Formula  Space group  Theory  Result
BaAg2Sb2  P4/nmm  r2SCAN+rVV10  number of 5p electrons per barium atom in filled states 6.0; Ba 5p-band center vs. E_F (occupied states) -13.74 eV; number of 4d electrons per silver atom in filled states 9.8; Ag 4d-band center vs. E_F (occupied states) -4.91 eV; number of 5s electrons per antimony atom in filled states 1.8; Sb 5s-band center vs. E_F (occupied states) -9.27 eV
NaBeCl3  P-1  r2SCAN+rVV10  energy offset between the first and second valence bands 0.00 eV
Ra3Ti2O7  I4/mmm  r2SCAN shifted to the HSE06 gap  ordinary-ray index of refraction at a wavelength of 589 nm 2.26; n_c(589 nm) 2.31
Sr3Sn2Ge2  Immm  DFT-r2SCAN  formation energy -0.63 eV per atom